Q: What does r²SCAN give for Lu2OSeF2 in R-3m (biaxial ε∥ = +2%, (11-20) plane)?
A: The calculated lowest direct band-gap energy E_dir is 3.014 eV.